{"formula": "rhombohedral FeNaS₃", "sg": "R-3, no. 148", "case": "+2% biaxial strain in the (0001) plane", "xc": "vdW-DF3-opt1", "frequency of the lowest Γ-point optical mode (negative values denote imaginary frequencies) [cm-1]": 84.51}